DFT results

r2SCAN predicts that KLaO12Sn2Te2 [P312] has a net magnetization of 0.0 μ_B/atom.
r²SCAN+U gives Ni4O9V2 [P-3c1] a net magnetization of 0.0 μ_B/atom.
r²SCAN+rVV10 predicts that KTlIn2Te4 [I422] has a net magnetization of 0.0 μ_B/atom.
HSE06 gives CsGeSb3Sn2 [Pnma] a net magnetization of 0.0 μ_B/atom.
r2SCAN predicts that Ru5Si3 [Pbam] has a net magnetization of 0.0 μ_B/atom.
r²SCAN+D4 predicts that AgAuSe [Fddd] has a net magnetization of 0.0 μ_B/atom.
r2SCAN gives CsRh5S8 [C2/m] a net magnetization of 0.0 μ_B/atom.
r²SCAN+U predicts that MnSnGeO6 [P42nm] has a net magnetization of 0.3 μ_B/atom.
r2SCAN predicts that GaAlP2 [Pna21] has a net magnetization of 0.0 μ_B/atom.
HSE06 gives NbPRu [F-43m] a net magnetization of 0.0 μ_B/atom.
r²SCAN+rVV10 predicts that RaAs2O6 [C2] has a net magnetization of 0.0 μ_B/atom.
r2SCAN gives Cs4O4Sn [C2/c] a net magnetization of 0.0 μ_B/atom.